Calculated properties

When monoclinic AgTiO(PO₄) [C2/c] is calculated with r2SCAN meta-GGA, the nearest neighbours (P–O) is 1.54 Å, the nearest neighbours (Ti–O) is 1.86 Å and the nearest neighbours (Ag–O) is 2.28 Å.
We ran r2SCAN meta-GGA on orthorhombic Na₂ZnH₄ [Pnma] and found that its nearest neighbours (Zn–H) is 1.61 Å and its nearest neighbours (Na–H) is 2.20 Å.
When monoclinic SrIrO₃ [C2/c] is calculated with r2SCAN meta-GGA, the nearest neighbours (Ir–O) is 2.02 Å and the nearest neighbours (Sr–O) is 2.42 Å.
We ran r2SCAN meta-GGA on triclinic KPbHF₆ [P1] and found that its nearest neighbours (H–F) is 1.03 Å, its nearest neighbours (Pb–F) is 2.01 Å and its nearest neighbours (K–F) is 2.68 Å.
When cubic ScPdCuSn [F4̄3m] is calculated with r2SCAN meta-GGA, the nearest neighbours (Pd–Sn) is 2.80 Å, the nearest neighbours (Sc–Cu) is 2.80 Å and the nearest neighbours (Sc–Pd) is 2.80 Å.
We ran r2SCAN meta-GGA on orthorhombic Ti₂TaAl [Cmcm] and found that its nearest neighbours (Ti–Ta) is 2.75 Å and its nearest neighbours (Ti–Al) is 2.77 Å.
When trigonal Pa₂AsN₂ [P3̄m1] is calculated with r2SCAN meta-GGA, the nearest neighbours (Pa–N) is 2.27 Å and the nearest neighbours (Pa–As) is 2.99 Å.
When monoclinic Ta₂Mn₄Al₃C₃ [C2/c] is calculated with r2SCAN meta-GGA, the nearest neighbours (Mn–C) is 1.97 Å, the nearest neighbours (Ta–C) is 2.16 Å and the nearest neighbours (Al–Al) is 2.58 Å.